We ran ωB97M-V/SMD//B3LYP-D4 on the aqueous cleavage of the Si-O bond of SiF3-OSiH3 (a cluster model of SiO2) by F⁻ (6 further explicit waters, etchant at 1 mol/L, associative path) (remark: this method missed its lab check) and found that its electronic energy of adduct IM1 with respect to the separated reactants is -96.1 kJ/mol, its electronic energy of the second transition state (formation of the Si–O bond) with respect to the isolated reactants is -80.0 kJ/mol, its ΔEel(separated reactants → adduct IM2) is -114.4 kJ/mol, its ΔE(TS3, H transfer) relative to isolated reactants is -85.1 kJ/mol, its electronic energy of INT3 (adduct) relative to the separated reactants is -90.4 kJ/mol and its relative electronic energy of the H-transfer transition state TS4 (separated reactants as zero) is -82.6 kJ/mol.